Calculated properties

With r2SCAN, we obtain for Sr$_3$RuO$_6$ (strontium ruthenium oxide) (#14) a strongest hopping in the frontier d bands of 0.081 eV, a spread of the frontier d orbitals' levels of 0.05 eV, a width W of the frontier d bands of 0.83 eV and a dimensions in which the strong hoppings join the ions of 3.